Compound & Functional & Work of separation [J/m²] & Shortest distance across [Å] & Interface dipole [eV] \\
\hline
HgCdO₂(111̄)/trigonal La₂O₃(0001) stack & r2SCAN+rVV10 & 0.88 & 2.27 & -0.12 \\